Computed values

Ti3Si3Mo2Ru4 [I4/mmm] / r2SCAN / V/N: 13.7 A^3/atom
Mg4GeSe2S3 [Cm] / r2SCAN / conduction-band effective mass: 0.14 mₑ